gas-phase dissociative electron attachment e⁻ + SiH2F(NsBu2) → SiH2(NsBu2)⁻ + F / ωB97M-V//ωB97X-D3(BJ) (remark: not checked against measurements) / thermochemical onset at 0 K: 5.46 eV
single Mo adatom on the Cu(111) surface whose outermost layer is one-quarter Ru / PBEsol (remark: the same calculation in r2SCAN+rVV10 missed its lab check on metal adatoms; the adatom is metastable, as it's lower once it enters or rearranges the surface; the added element's arrangement is assumed) / adsorption energy referenced to the isolated gas-phase atom (negative if bound): -4.677 eV
wolfram (space group Im-3m), Ti diffusing by the vacancy mechanism, on W's site, paired with a vacancy of W / r2SCAN / net Bader charge of the Ti atom in the transition state: 1.29 e / magnetic moment of Ti at the transition state: 0.0 Bohr magnetons / relaxation volume ΔV_rel at the transition state: -4.3 Å³ / shortest Ti–W separation in the transition-state geometry: 2.72 angstrom
elemental tantalum (space group P42/mnm), diffusion of interstitial Cu / r2SCAN (remark: not checked against measurements; activation energies built on it missed their lab check) / migration energy along [001]: 0.92 eV / migration barrier in all three dimensions: 1.09 eV
the aqueous cleavage of the Mo-O bond of MoO2(OH)-OMoO2OH (a cluster model of MoO3) by NH3, 3 further explicit waters, etchant at 1 mol/L, a path on which the metal first binds the new group / ωB97M-V/SMD//B3LYP-D4 (remark: this method missed its lab check; the metal has fewer neighbors than in many solids, so may react far more easily than its film; the metal may hold too few waters; ωB97M-V's barriers on metals are below measured ones; forms with a further bridge, which can be much lower, were left out) / Gibbs free energy of activation ΔG‡ at 25 °C for the greatest climb from the reactants or any previously reached minimum: 66.7 kJ mol⁻¹ / log10(k_Eyring/s⁻¹) per bond at 25 °C with 1 mol/L etchant: 1.1
GaN(10-10), with one OH on each top Ga and one H on each top N, band of the bend of NH bonded to three Ga (the lower in wavenumber of 2 such; 2 modes per cell), 1.0 nm² cell / rev-vdW-DF2 / intensity-weighted mean harmonic frequency: 951 cm-1
tungsten monocarbide (space group P-6m2), freestanding 4.97-nm-thick (0001)-oriented thin film, 35 atomic layers, both faces W-terminated / r2SCAN / Fermi-level DOS per atom: 0.152 states/(eV atom)
heavily gallium-doped ZnO (P63mc, 6.25% of the zinc replaced, 2.6×10²¹ dopant atoms/cm³), periodic array of neutral dopants, at the undoped r2SCAN lattice / r2SCAN (remark: the same calculation in HSE06 missed its lab check) / SOC-induced change in the optical effective mass (undoped host, rigid-band approximation, same electron concentration): 0.0 %
reaction Co(Cp)* → Co(cyclo[CCHCHCHCH])* + H* on Co(0001) / RPBE//rev-vdW-DF2 (remark: this method puts whole depositions too far uphill) / ΔEr (each adsorbed species calculated separately): 0.84 eV
gaseous HfCpF3⁺, doublet, cation of: (cyclopentadienyl)trifluorohafnium / ωB97X-D3(BJ) / max. bond angle F-Hf-F: 113 degrees
self-trapped holes (a peroxide at charge +2) in amorphous In-Zn oxide (In:Zn = 1:2), on atoms within a few Å of an O site at the top of the valence band, originally bonded to Zn at 1.87 Å, Zn at 1.90 Å, Zn at 1.92 Å, Fermi level at the conduction band minimum, against the perfect film / DD-PBE0 (remark: a learned potential made the glass; not checked against measurements, and a related check on crystals missed; a single hole may be bound too weakly; one site in one model) / E_f (q = +1): 1.91 eV
bare amorphous InGaZnO4 substrate, C atom (bonded to 2 H, C and S) of intact adsorbed EtSH, coverage 0.86 per nm² / PBEsol ΔSCF on r2SCAN+rVV10 geometries (remark: not checked against measurements; one small patch, and a learned potential made the glass; at best metastable, as a reacted form is lower) / core-level C 1s binding-energy shift (relative to C bonded to 2 H, C and S in gaseous EtSH): -0.34 eV
AlF2(a) → AlF(a) + F(a) on the Rh(211) facet / harmonic transition-state theory on r2SCAN+rVV10//rev-vdW-DF2 (remark: the same calculation in rev-vdW-DF2 missed its lab check on barriers; the slab's lower magnetic state isn't used) / log10 kf(200 °C) in s⁻¹: 4.5 / log10 kf(300 °C) in s⁻¹: 5.9 / log10 kf(400 °C) in s⁻¹: 6.9 / lg(k_rev/s⁻¹) at 300 °C, site-normalised, unit coverages: 8.4
electron-impact ion-pair formation from gas-phase Ga(NCO) giving Ga⁺ + NCO⁻ / ωB97M-V//ωB97X-D3(BJ) (remark: not checked against measurements) / thermochemical onset at 0 K: 7.03 eV
aqueous cleavage of the Si-O bond of Si(OH)-O at a corner of the cube Si8O12, whose other corners bear H (a cluster model of SiO2) by HF, 3 further explicit waters, etchant at 1 mol/L, associative path / ωB97M-V/SMD//B3LYP-D4 (remark: this method missed its lab check) / E_elec(RC) rel. to isolated reactants: -35.0 kJ mol⁻¹ / electronic energy ΔE of the first TS (formation of the silicon-fluorine bond) with the isolated reactants as zero: -47.1 kJ mol⁻¹ / ΔE_elec of the intermediate (adduct) vs. separated reactants: -50.3 kJ mol⁻¹ / E_elec(TS2, Si–O breaking and H transfer) − E_elec(separated reactants): 3.7 kJ mol⁻¹ / electronic energy change from the isolated reactants to the product complex: -43.3 kJ mol⁻¹
nickel monosilicide (space group Pnma), diffusion of interstitial Ti, axes b < a < c / r2SCAN / net Bader charge of the Ti atom in the transition state: 1.23 e / magnetic moment of Ti at the transition state: 0.0 Bohr magnetons / relaxation volume ΔV_rel at the transition state: 20.3 Å³ / shortest Ti–Ni separation in the transition-state geometry: 2.32 angstrom / shortest Ti–Si separation in the transition-state geometry: 2.32 angstrom